An O atom (of a hydroxyl; neighbours In at 2.07 Å (which has 5 O), In at 2.16 Å (6 O); H at 0.999 Å; 1.0 Å from the defect) at interstitial H (charge +1; as a hydroxyl; nearest metals In at 2.7 Å, In at 2.8 Å, In at 2.9 Å, In at 3.0 Å and In at 3.1 Å) in amorphous In-Ga-Zn oxide (In:Ga:Zn = 4:1:1) was studied in LAK with a full core hole on r²SCAN geometries (remark: such values missed their lab check; a learned potential made the glass; includes a lasting rearrangement of the glass), where its O K-edge XAS onset shift vs. the same atom in the defect-free structure equals 2.43 eV and its shift in the center of gravity of the O K-edge absorption relative to the same atom without the defect equals 1.30 eV.
Within r²SCAN with half a core hole, an O atom (neighbours Ga at 1.85 Å (which has 3 O), Zn at 1.94 Å (4 O), In at 2.12 Å (6 O); 2.89 Å from the defect) at an O vacancy (charge 0; the missing O was bonded to 1 In, 1 Ga and 1 Zn; nearest metals Ga at 1.6 Å, In at 1.8 Å, Zn at 1.9 Å, Zn at 3.1 Å and Zn at 3.1 Å) in amorphous InGaZnO4 of low density (5.53 g/cm³) (remark: such values missed their lab check; a learned potential made the glass; includes a lasting rearrangement of the glass) is found to have an O K-edge XAS onset shift vs. the same atom in the defect-free structure of -1.15 eV and a shift in the center of gravity of the O K-edge absorption relative to the same atom without the defect of -0.44 eV.
An O atom (neighbours Zn at 1.90 Å (which has 3 O), Zn at 1.98 Å (4 O), Zn at 2.00 Å (4 O), In at 2.24 Å (6 O); 2.55 Å from the defect) at an O vacancy (charge +2; the missing O was bonded to 2 In and 2 Zn; nearest metals Zn at 2.1 Å, In at 2.1 Å, In at 2.5 Å, Zn at 2.7 Å and Zn at 3.3 Å) in amorphous phase of In-Ga-Zn-O with 1:1:2 cation stoichiometry was studied in r²SCAN with a full core hole (remark: such values missed their lab check; a learned potential made the glass), where its O K-edge XAS onset shift vs. the same atom in the defect-free structure equals -0.20 eV and its shift in the center of gravity of the O K-edge absorption relative to the same atom without the defect equals -0.05 eV.
Within LAK with a full core hole on r²SCAN geometries, an O atom (neighbours Ga at 1.85 Å (which has 4 O), Ga at 1.87 Å (4 O), Zn at 2.09 Å (3 O); 3.16 Å from the defect) at an O vacancy (charge 0; the missing O was bonded to 1 In, 1 Ga and 2 Zn; nearest metals Zn at 1.6 Å, Ga at 1.8 Å, Zn at 1.8 Å, In at 2.9 Å and Zn at 3.4 Å) in amorphous phase of In-Ga-Zn-O with 2:1:2 cation stoichiometry (remark: such values missed their lab check; a learned potential made the glass) is found to have an O K-edge XAS onset shift vs. the same atom in the defect-free structure of -0.36 eV and a shift in the center of gravity of the O K-edge absorption relative to the same atom without the defect of 0.00 eV.
An O atom (of a hydroxyl; neighbours Ga at 1.91 Å (which has 5 O), In at 2.23 Å (6 O), Zn at 2.24 Å (6 O); H at 0.994 Å; 0.99 Å from the defect) at interstitial H (charge +1; as a hydroxyl; nearest metals Ga at 2.3 Å, Zn at 2.5 Å, In at 2.6 Å, In at 2.9 Å and Ga at 2.9 Å) in amorphous phase of In-Ga-Zn-O with 1:3:6 cation stoichiometry was studied in r²SCAN with half a core hole (remark: such values missed their lab check; a learned potential made the glass), where its O K-edge XAS onset shift vs. the same atom in the defect-free structure equals 2.16 eV and its shift in the center of gravity of the O K-edge absorption relative to the same atom without the defect equals 1.62 eV.
Within LAK with a full core hole on r²SCAN geometries, an O atom (of a hydroxyl; neighbours In at 2.24 Å (which has 5 O), In at 2.29 Å (6 O), In at 2.34 Å (6 O); H at 0.974 Å; 0.97 Å from the defect) at interstitial H (charge +1; as a hydroxyl; nearest metals In at 2.6 Å, In at 2.7 Å, In at 2.8 Å, Ga at 3.0 Å and In at 3.2 Å) in amorphous phase of In-Ga-Zn-O with 10:1:1 cation stoichiometry (remark: such values missed their lab check; a learned potential made the glass) is found to have an O K-edge XAS onset shift vs. the same atom in the defect-free structure of 2.35 eV and a shift in the center of gravity of the O K-edge absorption relative to the same atom without the defect of 0.87 eV.
An O atom (of a hydroxyl; neighbours Ga at 1.92 Å (which has 4 O), Zn at 2.09 Å (4 O), Zn at 2.14 Å (4 O); H at 1.004 Å; 1.0 Å from the defect) at interstitial H (charge +1; as a hydroxyl; nearest metals Ga at 2.5 Å, Zn at 2.5 Å, Zn at 2.5 Å, Zn at 2.6 Å and Zn at 2.9 Å) in amorphous phase of In-Ga-Zn-O with 1:1:4 cation stoichiometry was studied in LAK with a full core hole on r²SCAN geometries (remark: such values missed their lab check; a learned potential made the glass), where its O K-edge XAS onset shift vs. the same atom in the defect-free structure equals 2.02 eV and its shift in the center of gravity of the O K-edge absorption relative to the same atom without the defect equals 0.86 eV.
An O atom (of a hydroxyl; neighbours Zn at 2.03 Å (which has 4 O), In at 2.25 Å (6 O), In at 2.33 Å (6 O); H at 0.971 Å; 0.97 Å from the defect) at interstitial H (charge +1; as a hydroxyl; nearest metals Zn at 2.4 Å, Zn at 2.6 Å, In at 2.7 Å, In at 2.9 Å and Zn at 3.0 Å) in amorphous In-Ga-Zn oxide (In:Ga:Zn = 5:1:6) was studied in r²SCAN with half a core hole (remark: such values missed their lab check; a learned potential made the glass), where its O K-edge XAS onset shift vs. the same atom in the defect-free structure equals 2.58 eV and its shift in the center of gravity of the O K-edge absorption relative to the same atom without the defect equals 1.42 eV.
An O atom (neighbours Ga at 1.87 Å (which has 5 O), Ga at 1.90 Å (4 O), Zn at 1.98 Å (4 O); 3.96 Å from the defect) at an O vacancy (charge +2; the missing O was bonded to 1 In, 1 Ga and 1 Zn; nearest metals In at 2.2 Å, Ga at 2.5 Å, Zn at 2.7 Å, Zn at 3.0 Å and Ga at 3.8 Å) in amorphous phase of In-Ga-Zn-O with 1:3:2 cation stoichiometry was studied in LAK with a full core hole on r²SCAN geometries (remark: such values missed their lab check; a learned potential made the glass; includes a lasting rearrangement of the glass), where its O K-edge XAS onset shift vs. the same atom in the defect-free structure equals 0.35 eV and its shift in the center of gravity of the O K-edge absorption relative to the same atom without the defect equals -0.03 eV.
An O atom (neighbours Ga at 1.84 Å (which has 4 O), Zn at 1.92 Å (4 O), In at 2.17 Å (6 O), In at 2.59 Å (5 O); 2.63 Å from the defect) at an O vacancy (charge 0; the missing O was bonded to 2 In and 1 Ga; nearest metals In at 1.6 Å, In at 1.8 Å, In at 2.7 Å, Ga at 2.8 Å and Ga at 3.4 Å) in amorphous phase of In-Ga-Zn-O with 2:1:1 cation stoichiometry was studied in LAK with a full core hole on r²SCAN geometries (remark: such values missed their lab check; a learned potential made the glass), where its O K-edge XAS onset shift vs. the same atom in the defect-free structure equals -0.10 eV and its shift in the center of gravity of the O K-edge absorption relative to the same atom without the defect equals -0.20 eV.
An O atom (of a hydroxyl; neighbours In at 2.18 Å (which has 6 O), In at 2.20 Å (5 O), Zn at 2.33 Å (5 O); H at 0.983 Å; 0.98 Å from the defect) at interstitial H (charge +1; as a hydroxyl; nearest metals In at 2.5 Å, In at 2.7 Å, Zn at 2.8 Å, In at 2.9 Å and In at 3.0 Å) in amorphous phase of In-Ga-Zn-O with 5:1:3 cation stoichiometry was studied in r²SCAN with half a core hole (remark: such values missed their lab check; a learned potential made the glass), where its O K-edge XAS onset shift vs. the same atom in the defect-free structure equals 1.98 eV and its shift in the center of gravity of the O K-edge absorption relative to the same atom without the defect equals 1.42 eV.
An O atom (of a hydroxyl; neighbours Zn at 2.03 Å (which has 4 O), Zn at 2.05 Å (5 O), In at 2.26 Å (5 O); H at 0.979 Å; 0.98 Å from the defect) at interstitial H (charge +1; as a hydroxyl; nearest metals Zn at 2.3 Å, Zn at 2.4 Å, Zn at 2.4 Å, In at 2.5 Å and Ga at 3.0 Å) in amorphous In-Ga-Zn oxide (In:Ga:Zn = 4:2:3) was studied in r²SCAN with a full core hole (remark: such values missed their lab check; a learned potential made the glass), where its O K-edge XAS onset shift vs. the same atom in the defect-free structure equals 2.18 eV and its shift in the center of gravity of the O K-edge absorption relative to the same atom without the defect equals 0.76 eV.
An O atom (of a hydroxyl; neighbours Zn at 2.04 Å (which has 4 O), In at 2.21 Å (6 O), In at 2.25 Å (6 O); H at 1.008 Å; 1.01 Å from the defect) at interstitial H (charge +1; as a hydroxyl; nearest metals In at 2.3 Å, Zn at 2.5 Å, In at 2.6 Å, In at 2.6 Å and In at 2.9 Å) in In-Zn-O in the amorphous phase (In:Zn at. ratio 1:1) was studied in LAK with a full core hole on r²SCAN geometries (remark: such values missed their lab check; a learned potential made the glass), where its O K-edge XAS onset shift vs. the same atom in the defect-free structure equals 1.94 eV and its shift in the center of gravity of the O K-edge absorption relative to the same atom without the defect equals 0.97 eV.
An O atom (of a hydroxyl; neighbours In at 2.12 Å (which has 7 O), In at 2.18 Å (6 O); H at 0.992 Å; 0.99 Å from the defect) at interstitial H (charge +1; as a hydroxyl; nearest metals In at 2.4 Å, In at 2.8 Å, Zn at 2.8 Å, In at 2.8 Å and In at 2.9 Å) in amorphous phase of In-Ga-Zn-O with 3:1:1 cation stoichiometry was studied in r²SCAN with a full core hole (remark: such values missed their lab check; a learned potential made the glass), where its O K-edge XAS onset shift vs. the same atom in the defect-free structure equals 1.83 eV and its shift in the center of gravity of the O K-edge absorption relative to the same atom without the defect equals 1.23 eV.
Within LAK with a full core hole on r²SCAN geometries, an O atom (neighbours Ga at 1.88 Å (which has 3 O), Zn at 1.96 Å (4 O), In at 2.24 Å (5 O), Zn at 2.31 Å (4 O); 2.24 Å from the defect) at an O vacancy (charge 0; the missing O was bonded to 2 In, 1 Ga and 1 Zn; nearest metals Ga at 1.5 Å, In at 1.9 Å, Zn at 2.0 Å, In at 2.6 Å and Ga at 3.0 Å) in amorphous In-Ga-Zn oxide (In:Ga:Zn = 3:1:2) (remark: such values missed their lab check; a learned potential made the glass) is found to have an O K-edge XAS onset shift vs. the same atom in the defect-free structure of -0.15 eV and a shift in the center of gravity of the O K-edge absorption relative to the same atom without the defect of -0.43 eV.
An O atom (neighbours Ga at 1.80 Å (which has 4 O), Ga at 1.82 Å (4 O), Ga at 2.34 Å (4 O); 3.01 Å from the defect) at an O vacancy (charge 0; the missing O was bonded to 3 Ga; nearest metals Ga at 1.1 Å, Ga at 1.7 Å, Ga at 2.6 Å, Ga at 3.1 Å and Ga at 3.5 Å) in amorphous Ga2O3 (a-Ga2O3) was studied in LAK with a full core hole on r²SCAN geometries (remark: such values missed their lab check; a learned potential made the glass), where its O K-edge XAS onset shift vs. the same atom in the defect-free structure equals -0.80 eV and its shift in the center of gravity of the O K-edge absorption relative to the same atom without the defect equals -0.33 eV.